InGaZnO4 (space group P2/m), Li on Zn's site next to W on In's site, Ga and Zn ordered in rows, charge +1, spin 1/2, on the In site with 6 O at a mean 2.19 Å, about C1 symmetry, nucleus: In with 6 O at 2.14 to 2.26 Å, 3.34 Å from the atom with the most spin; DD-PBE0 on HSE06 geometries (remark: sensitive to the k-mesh); quadrupolar coupling constant CQ of ¹¹⁵In: 158 MHz; N↑ − N↓ in the atom's Voronoi cell: 0.016 electrons
bixbyite indium oxide, nitrogen–zinc complex (N_O–Zn_In), charge -1, spin 1/2, on the In site with 6 O at a mean 2.19 Å, about C1 symmetry, nucleus: In with 1 N at 2.16 Å and 5 O at 2.18 to 2.24 Å, 2.16 Å from the atom with the most spin; PBEsol on HSE06 geometries (remark: the sign means little, as η is near 1); quadrupolar coupling constant CQ of ¹¹⁵In: -170 MHz